Simulation summary

With LAK on r2SCAN geometries, we obtain for an In atom (bonded to 5 O at 2.10 to 2.18 Å) in non-crystalline InGaZnO4 (defect-free, quenched sample 4) (remark: such values missed their lab check, which had only other elements; a learned potential made the glass) a quadrupole coupling C_Q of ¹¹⁵In of 104 MHz. Calculations on an In atom (bonded to 6 O; 3.86 Å from the defect) at interstitial H (charge -1; as a hydroxyl; nearest metals Zn at 2.3 Å, Ga at 2.5 Å, Zn at 2.6 Å, In at 2.8 Å and Zn at 2.9 Å) in amorphous phase of In-Ga-Zn-O with 4:2:3 cation stoichiometry with LAK on r2SCAN geometries (remark: such values missed their lab check, which had only other elements; a learned potential made the glass; it may ionize in a larger cell; metals trap two of the electrons, and in HSE06 such forms are almost never as stable as charge +1; includes a lasting rearrangement of the glass) yield a quadrupole coupling C_Q of ¹¹⁵In of -170 MHz. With DFT-r2SCAN, we obtain for an In atom (neighbours O at 2.03, 2.05, 2.15, 2.20 and 2.22 Å; nearest metal In at 3.12 Å; 2.31 Å from the defect) at an O vacancy (charge +2; the missing O was bonded to 4 In; nearest metals In at 1.9 Å, In at 2.3 Å, In at 2.6 Å, In at 2.8 Å and In at 3.0 Å) in amorphous In2O3 (remark: such values missed their lab check, which had only other elements; a learned potential made the glass) a quadrupole coupling C_Q of ¹¹⁵In of 234 MHz and a field-gradient asymmetry η of 0.86. Calculations on an In atom (bonded to 6 O; 3.39 Å from the defect) at interstitial H (charge -1; as H on metal; nearest metals In at 1.9 Å, In at 2.0 Å, Ga at 2.8 Å, Ga at 3.0 Å and In at 3.3 Å) in amorphous phase of In-Ga-Zn-O with 2:2:1 cation stoichiometry with DFT-r2SCAN (remark: such values missed their lab check, which had only other elements; a learned potential made the glass; usually not the lowest form at this charge; the sign means little, as η is near 1) yield a quadrupole coupling C_Q of ¹¹⁵In of 165 MHz and a field-gradient asymmetry η of 0.90. With r2SCAN with semicore states, we obtain for an In atom (bonded to 6 O at 2.13 to 2.26 Å) in amorphous phase of In-Ga-Zn-O with 4:1:1 cation stoichiometry (defect-free, quenched sample 1) (remark: such values missed their lab check, which had only other elements; a learned potential made the glass) a quadrupole coupling C_Q of ¹¹⁵In of -172 MHz. With LAK on r2SCAN geometries, we obtain for an In atom (bonded to 6 O; 3.90 Å from the defect) at an O vacancy holding one H (charge +1; as H on metal; the missing O was bonded to 1 In, 1 Ga and 1 Zn; nearest metals Ga at 1.8 Å, In at 2.3 Å, Zn at 2.6 Å, Ga at 3.3 Å and Zn at 3.5 Å) in amorphous phase of In-Ga-Zn-O with 2:1:1 cation stoichiometry (remark: such values missed their lab check, which had only other elements; a learned potential made the glass) a quadrupole coupling C_Q of ¹¹⁵In of 236 MHz. Calculations on an In atom (bonded to 5 O; to 6 O without the defect; 3.02 Å from the defect) at interstitial H (charge -1; as H on metal; nearest metals In at 1.8 Å, In at 2.2 Å, Ga at 2.9 Å, In at 3.0 Å and Zn at 3.7 Å) in amorphous phase of In-Ga-Zn-O with 3:1:1 cation stoichiometry with DFT-r2SCAN (remark: such values missed their lab check, which had only other elements; a learned potential made the glass; usually not the lowest form at this charge; includes a lasting rearrangement of the glass) yield a quadrupole coupling C_Q of ¹¹⁵In of 210 MHz and a field-gradient asymmetry η of 0.20. Calculations on an In atom (bonded to 6 O at 2.08 to 2.27 Å) in a-In-Ga-O (cation ratio In:Ga = 2:1) (defect-free, quenched sample 2) with DFT-r2SCAN (remark: such values missed their lab check, which had only other elements; a learned potential made the glass) yield a quadrupole coupling C_Q of ¹¹⁵In of -192 MHz and a field-gradient asymmetry η of 0.28. Calculations on an In atom (neighbours O at 2.03, 2.14, 2.15, 2.15 and 2.35 Å; nearest metal Zn at 3.01 Å; 2.36 Å from the defect) at an O vacancy (charge +2; the missing O was bonded to 3 In and 1 Zn; nearest metals In at 2.4 Å, In at 2.4 Å, In at 2.4 Å, Zn at 2.9 Å and In at 3.2 Å) in amorphous phase of In-Ga-Zn-O with 3:1:2 cation stoichiometry with LAK on r2SCAN geometries (remark: such values missed their lab check, which had only other elements; a learned potential made the glass) yield a quadrupole coupling C_Q of ¹¹⁵In of -318 MHz and a field-gradient asymmetry η of 0.34. Calculations on an In atom (bonded to 4 O; to 5 O without the defect; 1.98 Å from the defect) at an O vacancy (charge 0; the missing O was bonded to 3 In; nearest metals In at 1.8 Å, In at 2.0 Å, In at 2.0 Å, Ga at 3.2 Å and In at 3.6 Å) in amorphous In-Ga oxide (In:Ga = 1:1) with HSE06 on r2SCAN geometries (remark: such values missed their lab check, which had only other elements; a learned potential made the glass) yield a quadrupole coupling C_Q of ¹¹⁵In of 234 MHz.